{"compound": "wurtzite aluminium nitride", "space_group": "P6₃mc", "system": "Ca incorporated on the Al sublattice complexed with Y incorporated on the Al sublattice, charge +1, spin 1, about Cs symmetry, nucleus: Ca with 5 N at 2.19 to 2.69 Å, part of the defect, 2.21 Å from the atom with the most spin", "method": "r2SCAN on HSE06 geometries", "remark": "the sign means little, as η is near 1", "⁴³Ca nuclear quadrupole coupling constant [MHz]": -3.34}
{"compound": "wurtzite gallium(III) nitride", "space_group": "P6₃mc", "system": "Ca incorporated on the Ga sublattice complexed with Zn incorporated on the Ga sublattice, charge -1, spin 1/2, about Cs symmetry, nucleus: Ca with 4 N at 2.21 to 2.26 Å, part of the defect, 2.23 Å from the atom with the most spin", "method": "PBEsol on HSE06 geometries", "⁴³Ca nuclear quadrupole coupling constant [MHz]": -1.49, "spin density integrated over the atom's Voronoi cell [electrons]": 0.035}